First-principles data

Holes in ZnAs2O4 (P2_1/c, no. 14) was studied in r2SCAN+SOC, where its Seebeck coefficient at 900 K and a carrier concentration of 1e+18 cm⁻³ equals 813 uV/K, its Seebeck coefficient at 900 K and a carrier concentration of 1e+19 cm⁻³ equals 614 uV/K, its Seebeck coefficient at 900 K and a carrier concentration of 1e+20 cm⁻³ equals 416 uV/K and its Seebeck coefficient at 900 K and a carrier concentration of 1e+21 cm⁻³ equals 220 uV/K. Within DFT (r2SCAN), La2SiO5 (C2/c, no. 15) is found to have a phonon cut-off frequency ν_max of 1000 1/cm, a zone-center wavenumber νLO of the highest longitudinal mode of 1000 1/cm, an average phonon frequency of 369 1/cm, a Debye temperature from the mean phonon frequency of 707 K, a widest phononic band gap of 249 1/cm and a zero-point vibrational energy of 68.5 meV per atom. Within r2SCAN+rVV10, RbGdS2 (R-3m, no. 166) (at 300 K) is found to have a κL,a of 5.1 W/(m·K), a κL,b of 5.1 W/(m·K) and a κL along c of 2.9 W/(m·K). Within PBEsol+SOC, Mg2Tl (P-62m, no. 189) is found to have a plasma energy ħω_p along a of 4.6 eV and a c-axis plasma frequency of 6.4 eV. GdY3V4O16 (C222, no. 21) (at 300 K) was studied in DFT (r2SCAN), where its median mean free path of heat carriers equals 33 nm, its median speed of heat-carrying phonons equals 3.3 km/s and its median heat-carrier lifetime equals 8.2 ps. YBiV2O8 (I-4m2, no. 119) was studied in DFT (r2SCAN), where its ordinary refractive index equals 2.071 and its refractive index for light polarized along the c axis equals 2.324. SrYAgTe3 (P21/m) was studied in r2SCAN+rVV10, where its average on-site IFC (Ag) equals 50 N/m, its average on-site IFC (Sr) equals 53 N/m, its average on-site IFC (Y) equals 99 N/m and its average on-site IFC (Te) equals 83 N/m. CdAs2 (I4122) was studied in r2SCAN+rVV10, where its compressive thermal stress along a per unit temperature rise in a fixed cell at 300 K equals 1.1 MPa/K, its compressive thermal stress along b per unit temperature rise in a fixed cell at 300 K equals 1.1 MPa/K and its thermal pressure coefficient along the c axis at 300 K equals 1.3 MPa/K. Within r2SCAN+SOC, electrons in ordered MgTe0.5S0.5 (R3m, no. 160) is found to have a Seebeck coefficient at 600 K and a carrier concentration of 1e+18 cm⁻³ of -414 uV/K, a Seebeck coefficient at 600 K and a carrier concentration of 1e+19 cm⁻³ of -223 uV/K and a Seebeck coefficient at 600 K and a carrier concentration of 1e+20 cm⁻³ of -78 uV/K. Within r2SCAN+U and HSE06, BaCo2V2O8 (I4_1/acd, no. 142) is found to have an ε_inf of 4.24, an ionic contribution to the dielectric constant of 8.81, a refractive index of 2.06, a refractive index anisotropy (Δn) of 0.023, a normal-incidence reflectivity from ε∞ of 0.120 and an electronic polarizability volume of 20.3 Å³ per formula unit. SrIn2Se4 (Cccm, no. 66) was studied in r2SCAN+rVV10, where its phonon free energy at 50 K equals 22 meV per atom, its phonon free energy at 100 K equals 16 meV per atom, its phonon free energy at 200 K equals -10 meV per atom, its phonon free energy at 298 K equals -47 meV per atom, its phonon free energy at 600 K equals -206 meV per atom and its phonon free energy at 1000 K equals -477 meV per atom. Within r2SCAN+SOC, electrons in PdSi3P2 (P1, no. 1) (remark: The undoped crystal's own electrons and holes change the coefficient by 10 μV/K or more up to 10¹⁸ per cm³ at 300 K, up to 10¹⁹ at 600 K and up to 10²⁰ at 900 K, and the second set's often at heavier doping and lower temperature too. Those values hang on the gap, and on giving electrons and holes the same relaxation time. r2SCAN usually makes a gap too narrow. HSE06 gives these bands a gap of 0.35 eV) is found to have a peak relaxation-time-normalized power factor at 300 K with S at least 100 μV K⁻¹ in absolute value of 3.4 ×10¹⁰ W/(m K² s) and a peak relaxation-time-normalized power factor at 600 K with S at least 100 μV K⁻¹ in absolute value of 11 ×10¹⁰ W/(m K² s). cotunnite-type MnF2 was studied in r2SCAN+U, where its phonon cut-off frequency ν_max equals 458 1/cm, its zone-center wavenumber νLO of the highest longitudinal mode equals 458 1/cm, its average phonon frequency equals 246 1/cm, its Debye temperature from the mean phonon frequency equals 471 K, its widest phononic band gap equals 0 1/cm and its zero-point vibrational energy equals 45.7 meV per atom. Experiment gives MnF2 (rutile, P42/mnm) a Debye temperature of 397.6 K (298 K, from elastic constants, from Hill average sound velocities at room temperature, resonance). Within DFT (r2SCAN), ScPt2In (Fm-3m) is found to have a dω/dP of the highest-frequency phonon of 3.0 cm-1/GPa, a Grüneisen constant of the highest-frequency vibration of 2.14, a minimum mode Grüneisen parameter for frequencies at or above 50 cm-1 of 2.14 and a bulk modulus of 157 GPa. Within DFT (r2SCAN), scheelite-type YVO4 (at 600 K) is found to have a κph of 3.9 W/(m·K), an isotopically pure lattice thermal conductivity of 3.9 W/(m·K), a κL at 100 nm grain size of 3.4 W/(m·K), a lattice component of thermal diffusivity of 1.2 mm²/s, an isochoric heat capacity Cv of 3.20 MJ/(m³ K) and a heat-capacity-weighted anharmonic linewidth-to-frequency ratio in percent of 3.4. Within r2SCAN+U, Ba10MnRu4O20 (I4/mmm, no. 139) is found to have a barium phonon band centre of 109 1/cm, a manganese phonon band centre of 281 1/cm, a ruthenium phonon band centre of 237 1/cm and an oxygen phonon band centre of 336 1/cm.